A Zn atom (bonded to 4 O; 3.52 Å from the defect) at an O vacancy holding one H (charge +1; as H on metal; the missing O was bonded to 1 In and 2 Ga; nearest metals Ga at 1.7 Å, In at 2.2 Å, Ga at 2.5 Å, Zn at 3.0 Å and Ga at 3.5 Å) in InGaZnO4 (amorphous, low density, 5.53 g/cm³) was studied in HSE06 on r2SCAN geometries (remark: such values missed their lab check; a learned potential made the glass), where its ⁶⁷Zn C_Q equals -15.6 MHz.